With HISS, we obtain for Al1 Mo1 Pd6 [P4/mmm, No. 123] a density of states within about 0.2 eV of the Fermi energy of 0.196 states/eV per atom, a spin polarisation near the Fermi level of 35.50 % and a maximum local spin moment of 1.893 μB.
Calculations on Ga2Te2Se [I41md] with WC yield a V/N of 34.0 Å^3/atom.
With DFT (PBEsol), we obtain for TiWAl [Cmcm] (on the lattice of VWAl) a density of states within about 0.2 eV of the Fermi energy of 0.775 states/eV per atom, a directionally averaged bare plasma frequency of 4.720 eV and a direction-averaged ρλ of 8.941 10⁻¹⁶ Ω m².
With rVV10, we obtain for Ga1 Te3 Y1 [Cmc2_1, No. 36] a V/N of 34.8 Å^3/atom.
With PET-OMAD-S (machine-learned potential), we obtain for Ag1 Ca1 In1 Zn1 [F-43m, No. 216] an arithmetic mean of the Voigt and Reuss shear moduli of 20.74 GPa, a Young's modulus (Voigt–Reuss–Hill average) of 55.31 GPa, an elastic stiffness coefficient c11 of 69.85 GPa, an elastic stiffness coefficient c12 of 48.28 GPa, an elastic stiffness coefficient c44 of 32.06 GPa and a Poisson's ratio (Voigt–Reuss–Hill average) of 0.334.
With DFT (r2SCAN), we obtain for Al6 Nb3 Ni2 W1 [R3m, No. 160] an enthalpy of formation of -0.51 eV/atom.
With DFT (PBEsol), we obtain for Si3 Ti2 V1 [Amm2, No. 38] (pressure: 4 GPa) a density of states within about 0.2 eV of the Fermi energy of 0.628 states/eV per atom.
Calculations on Al2 Mg1 Se4 [P-42m, No. 111] with PET-OMat-S+D3(BJ) (machine-learned potential) yield a V/N of 24.6 Å^3/atom.
With PBEsol+U, we obtain for Hg2 Mg1 S6 Zn3 [P3m1, No. 156] a theoretical bandgap energy of 0.78 eV.
With DFT (r2SCAN), we obtain for α-yttrium sulfofluoride [P4/nmm, No. 129] (remark: without LO-TO splitting) a top zone-centre optical mode of 367 cm-1.
Calculations on AgV4GaC2 [P-6m2] with DFT (r2SCAN) yield a theoretical bandgap energy of 0.00 eV.
With r2SCAN0, we obtain for diantimony trisulfide (Sb2S3) [Fdd2, No. 43] a theoretical bandgap energy of 3.04 eV. When Sb2S3 (Pnma) is measured, the band gap is 1.78 eV (direct).
Calculations on Al1 Sn1 Zn1 [P6_3mc, No. 186] with AM05 yield a theoretical bandgap energy of 0.00 eV.
Calculations on Al1 Cu1 Pt1 Ti1 [F-43m, No. 216] with DFT (PBEsol) yield an elastic stiffness coefficient c44 of 98.83 GPa, a directionally averaged bare plasma frequency of 1.916 eV, a direction-averaged ρλ of 31.73 10⁻¹⁶ Ω m² and a Poisson's ratio (Voigt–Reuss–Hill average) of 0.386.
With DFT (r2SCAN), we obtain for barium metagermanate (BaGeO3) [R-3, No. 148] (+0.5% biaxial strain parallel to (11-20)) a unit-cell parameter c of 17.51 Å, a calculated density of 6.016 g/cc, a mean nearest-neighbour (NN) spacing of 2.039 Å, a distance from barium to the closest atom in its first coordination shell of 2.497 Å, a longest Ba bond length in the first coordination shell of 2.500 Å and a perpendicular strain ε⊥ along the (11-20) normal of -0.394 %. Experimentally, unstrained BaGeO3 (hexagonal) has a density of 4.73 g/cm³.
With SevenNet-l3i5 (machine-learned potential), we obtain for Cu2 F2 S1 Se1 Sr2 [P4mm, No. 99] (remark: without LO-TO splitting) a top zone-centre optical mode of 293 cm-1.